Calculated properties

formula & space group & system & theory & remark & net spin moment of the cell [μB] & largest spin moment on one atom [μB] \\
\hline
ordered In$_{0.125}$Ga$_{0.875}$Te$_{0.375}$Se$_{0.625}$ & P3m1 & P$_{Se}$ (site 3 of 5), 1 in 15 & r2SCAN+D3(BJ) & doubtful & 0.125 & 0.037 \\